DFT results

When a Ga atom (with a share of the trapped electrons; neighbours O at 1.90, 1.95 and 1.95 Å; nearest metal In at 2.92 Å; 1.5 Å from the defect) at an O vacancy (charge 0; the missing O was bonded to 1 In, 1 Ga and 2 Zn; nearest metals Ga at 1.5 Å, In at 1.9 Å, Zn at 2.2 Å, Zn at 2.5 Å and In at 3.5 Å) in amorphous InGaZnO4 (cooled at 270 K/ps) is calculated with DFT-r2SCAN (remark: such values missed their lab check; a learned potential made the glass), the ⁷¹Ga QCC (C_Q) is 12.7 MHz and the η (EFG) is 0.53.